DFT results

Q: What does rev-vdW-DF2 give for Br(ads) on Al$_3$Sc(111), Al/Sc-terminated?
A: The minimum bond length from adsorbed-species bromine to surface scandium is 2.66 Å and the minimum bond length from adsorbed-species bromine to surface aluminum is 2.80 Å.